Relaxed structures from a DFT study of a Si vacancy near the interface of HfO2/SiO2 on Si(001)

They can include metastable forms and reference structures, such as a clean host or a free molecule. Learned potentials proposed many of the starting structures, and made any amorphous part.

A periodic cell (H4Hf33O130Si121), relaxed in r2SCAN:
288
Lattice="10.8885 0 0 0 10.8885 0 1.0762 -0.3654 37.9438" pbc="T T T"
O 2.846 2.736 0.125
O 8.305 8.116 0.176
Si 9.453 9.267 0.241
Si 4.029 3.857 0.267
Si 1.586 1.736 0.399
Si 1.995 7.046 0.356
Si 4.091 9.389 0.39
Si 7.505 1.797 0.546
Si 7.19 6.971 0.472
Si 9.172 3.578 0.579
Si 0.231 8.145 1.518
Si 2.816 0.052 1.589
Si 5.668 2.78 1.629
Si 8.476 0.02 1.693
Si 3.022 5.465 1.7
Si 5.62 8.196 1.715
Si 0.09 2.767 1.831
Si 8.294 5.381 1.771
Si 4.262 1.381 2.947
Si 1.548 4.162 3.046
Si 9.767 6.792 2.967
Si 1.516 9.532 2.973
Si 7.02 9.573 3.019
Si 6.915 4.103 3.14
Si 4.331 6.809 3.108
Si 9.771 1.298 3.173
Si 2.916 2.739 4.345
Si 8.385 8.16 4.338
Si 5.614 0.029 4.354
Si 8.335 2.705 4.425
Si 0.194 5.492 4.411
Si 2.895 8.192 4.363
Si 5.63 5.469 4.514
Si 0.242 10.837 4.469
Si 4.266 9.553 5.735
Si 1.598 1.374 5.759
Si 6.961 1.358 5.762
Si 4.229 4.083 5.776
Si 9.719 4.096 5.754
Si 7.042 6.839 5.786
Si 1.539 6.85 5.753
Si 9.714 9.491 5.76
Si 2.93 0.019 7.142
Si 8.341 -0.024 7.083
Si 0.207 2.728 7.099
Si 5.608 2.725 7.112
Si 2.873 5.473 7.1
Si 8.38 5.454 7.148
Si 5.636 8.202 7.106
Si 11.073 8.169 7.141
Si 9.719 1.335 8.417
Si 4.239 6.835 8.439
Si 4.286 1.381 8.512
Si 1.54 4.116 8.476
Si 6.975 4.076 8.46
Si 9.73 6.822 8.525
Si 1.542 9.537 8.489
Si 6.999 9.542 8.491
Si 11.038 -0.013 9.831
Si 8.342 2.659 9.765
Si 2.923 2.781 9.834
Si 5.588 5.466 9.768
Si 5.66 0.021 9.855
Si 11.091 5.463 9.87
Si 2.91 8.187 9.851
Si 8.348 8.183 9.875
Si 1.529 1.391 11.103
Si 9.655 4.047 11.097
Si 7.03 1.352 11.243
Si 4.304 4.141 11.219
Si 1.57 6.826 11.249
Si 6.921 6.792 11.153
Si 4.316 9.537 11.195
Si 9.672 9.562 11.279
Si 2.977 0.125 12.421
Si 11.007 2.7 12.438
Si 8.115 5.228 12.401
Si 5.861 2.932 12.514
Si 2.996 5.526 12.632
Si 11.01 8.136 12.581
Si 5.649 8.154 12.599
Si 8.299 -0.013 12.743
Si 1.495 4.088 13.708
Si 1.589 9.624 13.735
Si 9.502 6.69 13.821
Si 4.39 1.453 13.876
Si 9.602 1.545 13.972
Si 4.426 6.804 14.108
Si 6.946 9.419 14.153
Si 2.655 2.569 15.018
Si 10.867 5.253 15.031
Si 0.476 0.305 15.137
O 7.248 4.404 15.209
Si 3.254 8.771 15.209
Si 5.067 10.45 15.191
Si 8.503 3.296 15.318
Si 6.357 5.81 15.432
Si 8.013 7.616 15.436
O 1.621 1.407 15.534
O 9.829 4.164 15.743
H 0.733 6.014 16.056
O 3.093 3.368 16.369
O 8.089 2.315 16.547
O 11.135 10.363 16.538
H 5.362 -0.046 16.601
O 2.421 8.718 16.662
O 5.508 5.62 16.821
O 8.704 7.873 16.944
Si 1.204 9.442 17.493
Si 2.644 3.451 17.92
O 10.064 5.909 18.042
Si 7.871 2.741 18.095
O 6.49 3.58 18.134
O 1.11 4.021 18.053
O 11.089 8.334 18.124
Si 5.403 4.766 18.184
Si 9.71 7.482 18.175
O 9.273 3.456 18.547
O 3.863 4.358 18.532
O 2.74 1.981 18.581
Si 10.548 4.491 18.671
O 1.9 10.338 18.654
O 7.508 1.454 18.966
O 5.947 5.686 19.396
Si 2.085 0.827 19.499
O 8.983 7.74 19.638
O 0.599 1.374 19.895
O 6.723 10.047 19.996
O 10.787 4.723 20.244
Si 7.588 0.52 20.267
O 9.189 0.256 20.45
O 2.951 0.599 20.843
Si 6.419 5.202 20.87
Si 10.436 1.059 21.059
O 7.864 4.532 21.09
Si 9.215 7.993 21.231
Hf 6.036 8.792 21.331
O 5.316 4.148 21.462
O 6.421 6.661 21.597
O 10.397 8.948 21.577
O 7.125 1.196 21.652
O 3.287 5.754 21.675
Hf 9.753 4.477 21.842
O 10.055 2.424 21.925
O 4.181 8.226 21.89
O 9.344 6.585 22.089
O 1.583 7.695 22.149
O 7.893 8.582 22.083
O 2.871 3.145 22.167
Si 3.915 4.361 22.208
O 11.105 0.29 22.323
Si 3.045 7.183 22.378
O 5.423 10.274 22.578
Hf 3.162 1.034 22.765
Hf 0.722 9.233 23.116
O 11.321 4.825 23.16
O 2.615 9.958 23.277
Hf 7.619 6.649 23.378
Hf 6.605 0.851 23.536
O 4.918 1.946 23.573
O 1.622 1.815 23.744
O 6.5 5.01 23.835
O 3.866 4.591 23.865
Hf 10.463 1.54 23.958
O 8.436 1.984 24.017
O 8.889 4.877 23.973
O 3.375 7.205 24.053
O 5.908 7.624 24.079
Hf 4.464 9.199 24.135
Hf 1.869 3.828 24.185
O 11.501 7.828 24.659
O 10.655 10.597 24.724
Hf 10.462 6.038 24.753
O 8.777 7.474 24.815
O 6.246 10.154 24.893
Hf 7.53 3.607 25.024
Hf 5.065 5.923 24.995
O 3.739 0.329 25.063
O 11.021 3.072 25.26
O 6.599 1.676 25.544
O 1.408 5.478 25.484
Hf 4.559 2.198 25.709
O 2.737 3.01 25.909
O 5.609 4.009 25.943
Hf 2.184 7.32 26.017
O 3.737 8.776 26.037
O 6.731 6.269 26.328
O 3.786 6.026 26.517
O 8.623 9.775 26.532
O 9.817 5.994 26.625
Hf 6.84 -0.242 26.76
O 1.472 0.776 26.845
Hf 8.321 7.592 26.802
Hf 10.544 10.423 26.785
O 8.018 3.758 26.916
O 1.299 9.12 26.87
Hf 3.039 10.478 26.907
O 9.94 1.454 27.031
Hf 0.956 2.715 27.162
O 4.706 0.902 27.352
O 6.512 8.819 27.558
Hf 6.529 4.917 27.9
O 9.989 7.946 28.032
O 1.969 6.908 28.076
O 7.28 1.135 28.193
O 10.407 3.909 28.209
O 2.254 3.793 28.323
Hf 8.894 2.491 28.38
O 4.918 3.681 28.468
Hf 3.4 5.47 28.499
O 8.041 6.171 28.559
Hf 9.973 5.849 28.76
O 5.242 6.393 28.852
O 2.786 9.725 28.869
O 10.637 10.336 28.869
Hf 0.852 8.512 28.978
Hf 5.608 1.883 29.201
O 0.936 1.865 29.344
O 7.313 3.466 29.405
Hf 5.773 8.334 29.387
O 5.42 10.491 29.659
O 3.738 1.511 29.895
O 11.089 6.933 30.116
Hf 2.364 2.97 30.201
O 9.291 1.88 30.276
O 2.914 5.114 30.383
O 7.39 8.207 30.363
Hf 3.618 10.369 30.522
Hf 10.909 0.488 30.583
O 9.545 4.667 30.738
O 4.414 8.476 30.89
O 0.928 9.362 30.885
O 5.858 2.5 31.236
Hf 7.936 3.243 31.394
O 1.951 0.859 31.6
O 1.06 3.688 31.653
Si 7.717 8.4 31.933
Si 10.582 4.504 31.957
O 3.507 3.379 32.069
O 7.073 4.926 32.064
Hf 11.17 7.866 32.135
O 9.177 7.836 32.194
O 9.887 0.088 32.273
O 2.399 7.213 32.255
O 7.467 9.948 32.307
Si 4.836 2.596 32.508
Hf 2.52 5.184 32.457
O 7.813 1.703 32.624
O 11.24 5.814 32.623
O 6.504 7.586 32.748
O 3.211 9.836 32.698
Si 8.414 0.242 32.916
O 4.263 1.113 32.879
O 4.724 5.942 32.937
Si 2.748 0.474 32.989
Hf 4.058 7.953 32.955
O 9.757 3.593 33.057
Si 6.374 5.934 33.081
O 5.443 3.314 33.841
O 11.194 8.722 33.923
O 1.92 0.777 34.306
O 2.436 5.196 34.419
O 8.262 0.062 34.539
O 7.182 5.829 34.495
Si 9.975 3.438 34.719
O 3.413 7.615 34.812
O 11.501 2.884 35.056
O 8.78 2.51 35.247
O 9.251 7.464 35.228
O 3.481 2.536 35.317
O 9.632 4.912 35.273
Si 1.949 1.957 35.43
Si 5.108 2.795 35.366
Si 2.436 6.452 35.434
Si 10.747 8.138 35.35
Si 7.805 1.239 35.547
O 6.191 1.565 35.512
Si 8.478 6.058 35.459
O 11.817 6.982 35.721
O 5.432 3.804 36.607
O 10.793 9.223 36.59
O 1.851 1.269 36.894
O 2.858 5.881 36.898
O 8.148 0.776 37.047
O 7.851 5.993 36.957
H 5.815 9.594 37.123
H 10.736 3.637 37.195
O 4.082 7.889 37.861

A periodic cell (H4Hf33O130Si121, charge -2), relaxed in r2SCAN:
288
Lattice="10.8885 0 0 0 10.8885 0 1.0762 -0.3654 37.9438" pbc="T T T"
O 2.844 2.727 0.091
O 8.307 8.111 0.143
Si 4.026 3.847 0.278
Si 9.454 9.263 0.253
Si 1.589 1.728 0.409
Si 1.995 7.042 0.374
Si 4.09 9.378 0.406
Si 7.195 6.971 0.482
Si 7.501 1.788 0.563
Si 9.17 3.568 0.589
Si 0.23 8.14 1.533
Si 2.816 0.044 1.601
Si 5.661 2.769 1.638
Si 8.473 0.01 1.708
Si 3.02 5.454 1.712
Si 5.623 8.188 1.729
Si 0.093 2.76 1.839
Si 8.3 5.381 1.774
Si 4.256 1.371 2.969
Si 9.769 6.787 2.989
Si 1.516 9.527 2.99
Si 7.02 9.564 3.041
Si 6.917 4.099 3.137
Si 1.548 4.152 3.065
Si 4.335 6.797 3.122
Si 9.771 1.292 3.186
Si 5.613 0.02 4.379
Si 2.913 2.73 4.373
Si 8.331 2.705 4.432
Si 0.197 5.485 4.435
Si 2.899 8.183 4.378
Si 8.386 8.155 4.365
Si 5.64 5.454 4.523
Si 0.241 10.833 4.486
Si 1.588 1.367 5.788
Si 6.961 1.362 5.776
Si 4.242 4.074 5.792
Si 9.712 4.09 5.773
Si 1.551 6.843 5.778
Si 7.043 6.822 5.805
Si 4.267 9.535 5.762
Si 9.714 9.495 5.787
Si 8.336 -0.011 7.106
Si 5.614 2.721 7.143
Si 11.081 2.727 7.13
Si 2.897 5.463 7.121
Si 5.641 8.177 7.133
Si 2.931 0.012 7.162
Si 8.378 5.444 7.178
Si 11.072 8.159 7.159
Si 4.285 1.371 8.537
Si 9.684 1.36 8.469
Si 1.553 4.111 8.484
Si 6.976 4.071 8.509
Si 4.273 6.794 8.494
Si 1.541 9.527 8.506
Si 7.001 9.536 8.498
Si 9.733 6.817 8.551
Si 11.021 -0.014 9.833
Si 5.677 0.014 9.868
Si 8.314 2.679 9.863
Si 2.934 2.792 9.853
Si 5.616 5.431 9.871
Si 11.101 5.444 9.88
Si 2.919 8.166 9.858
Si 8.332 8.176 9.889
Si 1.517 1.389 11.09
Si 9.642 4.124 11.151
Si 7.006 6.759 11.227
Si 4.318 9.521 11.191
Si 6.936 1.376 11.313
Si 4.35 4.037 11.304
Si 1.578 6.817 11.259
Si 9.666 9.561 11.284
Si 2.933 0.084 12.402
Si 10.994 2.706 12.418
Si 8.208 5.29 12.591
Si 3.007 5.487 12.615
Si 5.659 8.138 12.593
Si 11.049 8.176 12.59
Si 8.271 -0.008 12.728
Si 5.827 2.863 12.758
Si 1.492 4.072 13.704
Si 1.588 9.638 13.729
Si 4.299 1.355 13.825
Si 9.596 6.777 13.802
Si 9.577 1.555 13.946
Si 4.417 6.783 14.091
Si 6.938 9.423 14.154
Si 2.628 2.519 14.995
Si 10.877 5.269 15.015
Si 0.445 0.315 15.123
Si 8.467 3.345 15.248
Si 3.247 8.74 15.187
Si 5.029 10.415 15.178
O 7.178 4.392 15.392
Si 6.364 5.833 15.403
Si 8.043 7.624 15.397
O 1.54 1.44 15.601
O 9.797 4.211 15.722
H 0.771 5.947 16.081
O 3.119 3.334 16.34
O 8.127 2.327 16.515
O 11.105 10.346 16.526
H 5.301 -0.056 16.589
O 2.403 8.695 16.659
O 5.516 5.721 16.836
O 8.689 7.883 16.957
Si 1.191 9.436 17.459
Si 2.669 3.451 17.876
Si 7.889 2.764 18.037
O 1.134 4.021 18.049
Si 5.418 4.804 18.141
O 10.076 5.922 18.058
O 6.519 3.623 18.151
Si 9.706 7.493 18.154
O 11.082 8.35 18.154
O 3.884 4.362 18.501
O 2.759 1.997 18.586
O 9.289 3.458 18.553
Si 10.565 4.491 18.633
O 1.89 10.342 18.634
O 7.528 1.48 18.942
O 5.924 5.704 19.403
Si 2.085 0.831 19.458
O 8.979 7.735 19.644
O 0.604 1.385 19.883
O 6.733 10.067 19.986
Si 7.591 0.551 20.235
O 10.801 4.716 20.227
O 9.185 0.265 20.462
O 2.941 0.6 20.823
Si 6.408 5.198 20.852
Si 10.446 1.067 21.04
O 7.86 4.547 21.105
Si 9.213 7.988 21.223
Hf 6.045 8.783 21.283
O 5.316 4.141 21.467
O 7.116 1.219 21.628
O 6.404 6.651 21.607
O 10.378 8.954 21.603
O 3.288 5.758 21.675
Hf 9.762 4.482 21.8
O 10.062 2.426 21.924
O 4.193 8.23 21.915
O 9.355 6.585 22.101
O 1.589 7.706 22.142
O 7.879 8.567 22.073
O 2.857 3.154 22.16
Si 3.913 4.36 22.198
O 11.125 0.299 22.308
Si 3.047 7.185 22.376
O 5.456 10.252 22.556
Hf 3.145 1.038 22.728
Hf 0.726 9.243 23.108
O 11.315 4.826 23.155
O 2.624 9.966 23.269
Hf 7.612 6.631 23.362
Hf 6.606 0.851 23.502
O 4.909 1.93 23.547
O 1.622 1.821 23.742
O 6.493 4.995 23.842
Hf 10.463 1.547 23.936
O 3.865 4.582 23.861
O 8.435 1.98 24.01
O 8.883 4.876 23.982
O 3.369 7.197 24.052
O 5.908 7.607 24.097
Hf 4.477 9.192 24.111
Hf 1.864 3.831 24.174
Hf 10.455 6.044 24.734
O 11.498 7.836 24.651
O 10.656 10.605 24.715
O 8.765 7.473 24.806
O 6.246 10.153 24.878
Hf 7.53 3.603 25.018
Hf 5.061 5.915 24.996
O 3.74 0.326 25.069
O 11.017 3.069 25.255
O 6.59 1.675 25.524
O 1.399 5.482 25.474
Hf 4.55 2.192 25.681
O 2.732 3.015 25.907
O 5.606 4.004 25.955
Hf 2.181 7.322 26.007
O 3.735 8.773 26.024
O 6.726 6.269 26.335
O 3.778 6.024 26.515
O 8.624 9.779 26.523
O 9.816 6.002 26.615
Hf 6.838 -0.234 26.738
O 1.474 0.776 26.845
Hf 8.318 7.592 26.789
Hf 10.545 10.425 26.773
O 8.016 3.758 26.914
O 1.299 9.122 26.865
Hf 3.046 10.477 26.896
O 9.942 1.454 27.031
Hf 0.957 2.716 27.151
O 4.709 0.916 27.348
O 6.509 8.831 27.551
Hf 6.527 4.916 27.898
O 9.986 7.951 28.025
O 1.966 6.912 28.07
O 7.279 1.14 28.181
O 10.407 3.912 28.2
O 2.249 3.799 28.318
Hf 8.894 2.494 28.375
O 4.911 3.701 28.49
Hf 3.4 5.474 28.498
O 8.043 6.169 28.556
Hf 9.975 5.853 28.747
O 5.24 6.406 28.848
O 2.789 9.724 28.868
O 10.638 10.339 28.862
Hf 0.85 8.514 28.972
Hf 5.605 1.886 29.191
O 0.936 1.869 29.342
O 7.313 3.465 29.401
Hf 5.77 8.345 29.378
O 5.421 10.502 29.659
O 3.734 1.515 29.886
O 11.088 6.934 30.107
Hf 2.364 2.977 30.195
O 9.291 1.879 30.269
O 2.906 5.12 30.38
O 7.386 8.212 30.355
Hf 3.617 10.375 30.52
Hf 10.909 0.489 30.577
O 9.547 4.664 30.732
O 4.416 8.484 30.886
O 0.923 9.362 30.88
O 5.856 2.503 31.231
Hf 7.936 3.244 31.391
O 1.95 0.856 31.594
O 1.059 3.685 31.651
Si 7.717 8.4 31.925
Si 10.581 4.502 31.955
O 3.508 3.381 32.061
O 7.072 4.928 32.057
Hf 11.171 7.868 32.138
O 2.399 7.213 32.25
O 9.177 7.834 32.178
O 9.886 0.09 32.266
O 7.471 9.946 32.302
Si 4.836 2.597 32.506
Hf 2.518 5.184 32.46
O 7.812 1.699 32.609
O 11.241 5.813 32.616
O 6.507 7.587 32.741
O 3.207 9.835 32.693
Si 8.414 0.243 32.915
O 4.26 1.109 32.86
O 4.726 5.944 32.929
Si 2.744 0.474 32.987
Hf 4.057 7.953 32.956
O 9.754 3.593 33.052
Si 6.377 5.934 33.08
O 5.442 3.31 33.838
O 11.183 8.727 33.917
O 1.916 0.775 34.3
O 2.445 5.202 34.414
O 8.26 0.064 34.534
O 7.184 5.829 34.489
Si 9.975 3.436 34.722
O 3.413 7.615 34.804
O 11.503 2.881 35.039
O 8.774 2.507 35.229
O 9.249 7.463 35.21
O 3.479 2.532 35.293
O 9.63 4.914 35.262
Si 1.948 1.952 35.435
Si 5.107 2.792 35.372
Si 2.437 6.453 35.442
Si 10.743 8.142 35.354
O 6.19 1.559 35.498
Si 8.477 6.06 35.467
Si 7.804 1.236 35.554
O 11.813 6.978 35.692
O 5.432 3.8 36.604
O 10.8 9.22 36.588
O 1.852 1.262 36.889
O 2.852 5.885 36.899
O 8.155 0.776 37.044
O 7.849 5.995 36.954
H 5.809 9.581 37.131
H 10.716 3.601 37.188
O 4.085 7.877 37.857

A periodic cell (H4Hf33O130Si121, charge -1, net moment 1 μB), relaxed in r2SCAN:
288
Lattice="10.8885 0 0 0 10.8885 0 1.0762 -0.3654 37.9438" pbc="T T T"
O 2.842 2.732 0.105
O 8.304 8.113 0.155
Si 9.452 9.265 0.246
Si 4.025 3.852 0.272
Si 1.585 1.732 0.403
Si 1.993 7.044 0.365
Si 4.088 9.383 0.396
Si 7.19 6.971 0.476
Si 7.501 1.792 0.555
Si 9.169 3.573 0.583
Si 0.228 8.143 1.524
Si 2.814 0.048 1.593
Si 5.662 2.775 1.633
Si 8.472 0.015 1.699
Si 3.019 5.46 1.706
Si 5.619 8.193 1.72
Si 0.09 2.764 1.833
Si 8.296 5.382 1.77
Si 4.256 1.376 2.957
Si 9.766 6.791 2.977
Si 1.514 9.531 2.979
Si 7.017 9.569 3.029
Si 6.913 4.103 3.135
Si 1.545 4.158 3.055
Si 4.331 6.804 3.113
Si 9.769 1.297 3.177
Si 5.61 0.025 4.365
Si 2.912 2.735 4.358
Si 8.33 2.708 4.425
Si 0.194 5.49 4.422
Si 2.895 8.189 4.368
Si 8.384 8.159 4.35
Si 5.634 5.463 4.516
Si 0.24 10.837 4.476
Si 4.263 9.545 5.747
Si 1.59 1.372 5.773
Si 6.958 1.364 5.765
Si 4.234 4.08 5.781
Si 9.712 4.095 5.761
Si 1.544 6.849 5.764
Si 7.041 6.831 5.794
Si 9.712 9.496 5.772
Si 8.336 -0.011 7.09
Si 5.609 2.725 7.127
Si 11.084 2.73 7.113
Si 2.885 5.47 7.107
Si 5.637 8.19 7.118
Si 11.071 8.166 7.147
Si 2.928 0.017 7.151
Si 8.377 5.451 7.162
Si 9.697 1.352 8.444
Si 4.282 1.377 8.523
Si 1.546 4.116 8.473
Si 6.973 4.075 8.484
Si 4.256 6.814 8.466
Si 9.731 6.823 8.536
Si 1.539 9.534 8.496
Si 6.998 9.545 8.486
Si 11.026 -0.01 9.83
Si 8.325 2.674 9.818
Si 2.923 2.788 9.839
Si 5.603 5.449 9.822
Si 5.667 0.017 9.858
Si 11.098 5.455 9.869
Si 2.913 8.177 9.852
Si 8.338 8.189 9.874
Si 1.519 1.392 11.094
Si 9.652 4.095 11.12
Si 6.966 6.788 11.181
Si 4.314 9.53 11.191
Si 6.979 1.362 11.277
Si 4.321 4.087 11.258
Si 1.573 6.823 11.252
Si 9.668 9.563 11.279
Si 2.947 0.101 12.409
Si 10.997 2.706 12.426
Si 8.183 5.294 12.486
Si 5.814 2.874 12.636
Si 3 5.506 12.621
Si 5.651 8.146 12.593
Si 11.032 8.16 12.585
Si 8.281 -0.012 12.733
Si 1.493 4.078 13.705
Si 1.587 9.63 13.731
Si 4.33 1.39 13.85
Si 9.56 6.743 13.812
Si 9.586 1.548 13.956
Si 4.421 6.789 14.096
Si 6.939 9.418 14.152
Si 2.635 2.538 15.008
Si 10.874 5.259 15.023
Si 0.456 0.307 15.129
Si 3.248 8.749 15.196
Si 5.043 10.424 15.185
Si 8.488 3.309 15.289
O 7.214 4.386 15.297
Si 6.362 5.813 15.411
Si 8.029 7.616 15.414
O 1.568 1.425 15.576
O 9.813 4.184 15.728
H 0.754 5.971 16.074
O 3.106 3.346 16.354
O 8.114 2.312 16.539
O 11.114 10.348 16.529
H 5.327 -0.055 16.594
O 2.407 8.701 16.659
O 5.516 5.666 16.825
O 8.691 7.872 16.952
Si 1.193 9.434 17.473
Si 2.657 3.447 17.897
Si 7.882 2.749 18.07
O 6.507 3.6 18.142
O 1.123 4.018 18.053
O 10.068 5.912 18.052
O 11.081 8.339 18.14
Si 5.412 4.782 18.16
Si 9.704 7.484 18.164
O 3.875 4.357 18.515
O 2.75 1.986 18.586
O 9.283 3.454 18.555
O 1.891 10.337 18.64
Si 10.558 4.489 18.654
O 7.516 1.466 18.96
O 5.935 5.692 19.399
Si 2.082 0.825 19.476
O 8.978 7.733 19.642
O 0.6 1.377 19.889
O 6.726 10.054 19.993
O 10.796 4.718 20.238
Si 7.588 0.532 20.253
O 9.186 0.256 20.458
O 2.942 0.593 20.832
Si 6.412 5.197 20.86
Si 10.44 1.06 21.05
O 7.86 4.537 21.099
Si 9.211 7.987 21.227
Hf 6.039 8.784 21.308
O 5.315 4.141 21.464
O 7.12 1.203 21.643
O 6.41 6.653 21.602
O 10.385 8.948 21.591
O 3.285 5.753 21.675
Hf 9.756 4.477 21.82
O 10.057 2.421 21.925
O 4.186 8.225 21.907
O 9.348 6.582 22.096
O 1.584 7.697 22.146
O 7.883 8.571 22.079
O 2.862 3.146 22.163
Si 3.912 4.357 22.202
O 11.115 0.291 22.315
Si 3.044 7.18 22.378
O 5.436 10.26 22.568
Hf 3.151 1.032 22.744
Hf 0.722 9.234 23.112
O 11.316 4.822 23.159
O 2.617 9.959 23.274
Hf 7.614 6.636 23.37
Hf 6.602 0.847 23.521
O 4.91 1.934 23.561
O 1.621 1.814 23.743
O 6.495 4.998 23.839
Hf 10.462 1.54 23.947
O 3.863 4.583 23.862
O 8.434 1.978 24.016
O 8.885 4.873 23.978
O 3.369 7.197 24.053
O 5.906 7.611 24.089
Hf 4.469 9.19 24.123
Hf 1.865 3.826 24.179
Hf 10.457 6.037 24.744
O 11.497 7.828 24.655
O 10.652 10.597 24.719
O 8.769 7.469 24.811
O 6.245 10.149 24.886
Hf 7.529 3.602 25.021
Hf 5.061 5.915 24.996
O 3.738 0.323 25.067
O 11.018 3.066 25.258
O 6.592 1.671 25.535
O 1.401 5.476 25.48
Hf 4.553 2.19 25.697
O 2.734 3.008 25.907
O 5.606 4.002 25.948
Hf 2.181 7.317 26.012
O 3.734 8.771 26.031
O 6.726 6.265 26.333
O 3.781 6.021 26.516
O 8.622 9.773 26.528
O 9.814 5.994 26.62
Hf 6.839 -0.241 26.749
O 1.471 0.772 26.844
Hf 8.317 7.587 26.796
Hf 10.543 10.421 26.779
O 8.015 3.754 26.915
O 1.297 9.118 26.868
Hf 3.04 10.474 26.902
O 9.939 1.45 27.032
Hf 0.955 2.712 27.157
O 4.704 0.904 27.351
O 6.506 8.823 27.554
Hf 6.526 4.912 27.9
O 9.986 7.944 28.029
O 1.966 6.907 28.073
O 7.277 1.134 28.187
O 10.406 3.907 28.204
O 2.251 3.793 28.32
Hf 8.893 2.489 28.378
O 4.914 3.685 28.477
Hf 3.398 5.468 28.499
O 8.04 6.167 28.558
Hf 9.972 5.848 28.755
O 5.239 6.395 28.851
O 2.786 9.721 28.868
O 10.636 10.333 28.865
Hf 0.849 8.509 28.975
Hf 5.605 1.881 29.199
O 0.935 1.863 29.342
O 7.311 3.462 29.403
Hf 5.769 8.336 29.383
O 5.419 10.494 29.661
O 3.734 1.51 29.891
O 11.088 6.93 30.11
Hf 2.362 2.97 30.198
O 9.29 1.877 30.273
O 2.908 5.113 30.381
O 7.386 8.207 30.357
Hf 3.615 10.369 30.522
Hf 10.908 0.485 30.58
O 9.545 4.663 30.733
O 4.412 8.477 30.887
O 0.924 9.359 30.882
O 5.855 2.499 31.234
Hf 7.935 3.241 31.394
O 1.948 0.855 31.596
O 1.057 3.683 31.651
Si 7.715 8.397 31.928
Si 10.58 4.501 31.955
O 3.505 3.377 32.065
O 7.07 4.924 32.059
Hf 11.169 7.864 32.137
O 9.175 7.831 32.184
O 9.885 0.086 32.269
O 2.397 7.21 32.252
O 7.468 9.943 32.304
Si 4.834 2.594 32.507
Hf 2.517 5.181 32.46
O 7.81 1.697 32.615
O 11.239 5.811 32.619
O 6.503 7.583 32.742
O 3.206 9.833 32.695
Si 8.412 0.239 32.916
O 4.26 1.107 32.868
O 4.723 5.94 32.932
Si 2.744 0.471 32.988
Hf 4.055 7.95 32.956
O 9.752 3.591 33.053
Si 6.373 5.931 33.08
O 5.44 3.31 33.839
O 11.186 8.723 33.919
O 1.915 0.774 34.302
O 2.438 5.197 34.416
O 8.258 0.061 34.536
O 7.181 5.827 34.491
Si 9.972 3.435 34.719
O 3.411 7.613 34.807
O 11.5 2.88 35.045
O 8.773 2.507 35.235
O 9.248 7.462 35.216
O 3.477 2.533 35.303
O 9.629 4.912 35.265
Si 1.946 1.953 35.432
Si 5.105 2.792 35.369
Si 2.434 6.451 35.438
Si 10.742 8.139 35.352
O 6.188 1.56 35.504
Si 8.476 6.057 35.462
Si 7.801 1.236 35.55
O 11.812 6.978 35.704
O 5.429 3.802 36.604
O 10.795 9.221 36.587
O 1.849 1.265 36.891
O 2.852 5.882 36.898
O 8.149 0.776 37.045
O 7.848 5.993 36.954
H 5.809 9.586 37.124
H 10.723 3.617 37.189
O 4.082 7.882 37.856
